First-principles data

ZrTiSiGeTe<sub>2</sub> [Pmm2, No. 25] | DFT (LDA) (remark: doubtful: it includes the strain energy of another functional's geometry) | energy of mixing ΔE<sub>mix</sub> (reference states: ZrTiGe<sub>2</sub>Te<sub>2</sub> and ZrTiSi<sub>2</sub>Te<sub>2</sub>, both in space group P4mm) 7.939 meV atom⁻¹